Computed values

ScSbTi4O11 [Cm] | optPBE-vdW | computed E_gap 1.77 eV